Computed values

r2SCAN predicts that substitutional Ge solute on the Hf site at the (0001) deformation fault (I2) in hafnium (Hf) (space group P6_3/mmc) (remark: this method missed its lab check) has a change in fault energy per 1% of sites, estimated for a dilute random solid solution of -24.1 mJ/m².